DFT results

Compound & Space group & System & Functional & Remark & Result \\
\hline
Sr2ZnAl & R3m & - & rev-vdW-DF2 & - & volume 34.8 Å³/atom \\
double perovskite NaLa2TaO6 & - & under biaxial strain of -2.4% in the (010) plane & r²SCAN+SOC & - & energy relative to the unstrained cell 9.338 meV/atom; mean in-plane stress, positive in tension -4.653 GPa \\
tetragonal Sr2GaO4 & I4/mmm & - & r2SCAN & - & volume 13.6 Å³/atom \\
orthorhombic Ba4Pd4TeSe3 & Imm2 & - & r2SCAN & - & density 6.956 g/cm³; mean distance to the nearest neighbour 2.875 Å; lattice constant a 4.579 Å; lattice constant b 17.59 Å; lattice constant c 7.938 Å; mean distance from Te to its 3 nearest neighbours 2.690 Å \\
orthorhombic BaSrAlGe & Amm2 & - & r2SCAN & - & energy of formation -0.51 eV/atom \\
hexagonal AgRhO2 & P63/mmc & - & r2SCAN & - & volume 12.8 Å³/atom \\
MgZn3SeTe3 & Pmm2 & - & PBEsol & doubtful & static permittivity 10.4 \\
tetragonal Zr2PdAl2 & P4/mbm & - & r²SCAN+rVV10 & - & density of states within about 0.2 eV of the Fermi level 0.393 states/eV per atom \\
orthorhombic K2CaH3F & Immm & under biaxial strain of -1% in the (001) plane & HSE06 & without LO-TO splitting & top optical phonon 1300 cm-1 \\
RuO2 & P42/mnm & - & WC & - & density of states within about 0.2 eV of the Fermi level 0.586 states/eV per atom \\
orthorhombic BaScAgS2Se & Cmcm & - & optB88-vdW & doubtful: it includes the strain energy of another functional's geometry & energy of formation -1.63 eV/atom \\
tetragonal In2GeO & I-42d & - & HSE06 & - & lowest optical phonon at the zone centre (negative if imaginary) 51.88 cm⁻¹ \\
orthorhombic Ca2InPN4 & Pmn21 & - & DD-RSH-CAM & - & calculated band gap 2.65 eV \\
rhombohedral Bi3Sb3WO12 & R3 & - & r²SCAN+D3(BJ) & doubtful & mean electron mass 1.07 m_e \\
trigonal Pb4Cd2Se5Te & P-3m1 & under biaxial strain of +1.5% in the (0001) plane, other dimensions fixed & HSE06 & without LO-TO splitting & top optical phonon 149 cm-1 \\
tetragonal YNbO4 & I41/amd & - & HSE06+BSE & - & binding energy of the lowest direct exciton 0.831 eV; refractive index at 589 nm with excitons 2.058 \\
A15 V3Au & - & under biaxial strain of +2.4% in the (001) plane, other dimensions fixed & OFR2 & - & energy relative to the unstrained cell 22.94 meV/atom; mean in-plane stress, positive in tension 10.83 GPa \\
cubic KTaF6 & Fm-3m & - & r²SCAN+rVV10 & - & calculated smallest direct gap 7.263 eV \\
AuBiS2 & R-3m & - & r2SCAN & - & lattice constant a 4.219 Å; lattice constant c 22.26 Å; density 6.823 g/cm³; mean distance to the nearest neighbour 2.410 Å; shortest distance from Bi to its first shell of neighbours 2.830 Å; longest distance from Bi to its first shell of neighbours 2.830 Å \\
Ga2B2P3Sb & R3m & - & mTASK & - & calculated band gap 1.12 eV \\
monoclinic TiZr5 & C2/m & - & r2SCAN & - & lowest optical phonon at the zone centre (negative if imaginary) -74.00 cm⁻¹ \\
tetragonal NaLiAg2HfS4 & P-42m & under biaxial strain of +2% in the (001) plane, other dimensions fixed & evGW0@r²SCAN & - & calculated smallest direct gap 3.962 eV \\
tetragonal LaVO4 & I41/a & under an applied pressure of 1.5 GPa & PBEsol+SOC & doubtful: it includes the strain energy of another functional's geometry & enthalpy relative to the I41/amd structure 9.610 meV/atom \\
cubic AgInC4N4 & P-43m & under an applied pressure of 6 GPa & LDA & - & static permittivity 3.5 \\